Simulation summary

Task: estimate the DD-RSH-CAM result for Zn on Si's site in Si2ON2 (space group Cmc21).
Answer: spectral width of the emission at T = 300 K (e⁻ capture, initial q = -1) 0.83 eV